First-principles data

We ran HSE on an Au atom occupying an Al lattice site (AuAl) in ordered In₀.₁₂₅Al₀.₈₇₅N (Cm) (ordered alloy, Wyckoff position 4b, coordinated by 4 N at an average distance of 1.90 Å) (remark: spin-orbit coupling matters here, and is left out; less sure for a partly filled d or f shell; the host's gap may be too narrow) and found that its transition level above valence band (-1/-2) is 2.68 eV and its transition level below conduction band (-1/-2) is 1.87 eV.